| Formula | System | Theory | Remark | ¹¹⁵In nuclear quadrupole coupling constant (C_Q) [MHz] |
|---|---|---|---|---|
| low-density amorphous structure of InGaZnO4 at 4.75 grams per cubic centimetre | In atom (bonded to 6 O; 3.81 Å from the defect) at interstitial H (charge -1; as a hydroxyl; nearest metals Ga at 2.4 Å, Zn at 2.6 Å, In at 2.8 Å, Zn at 3.3 Å and Zn at 3.4 Å) | HSE06 on r²SCAN geometries | such values missed their lab check, which had only other elements; a learned potential made the glass; metals trap two of the electrons, and in HSE06 such forms are almost never as stable as charge +1; includes a lasting rearrangement of the glass | -167 |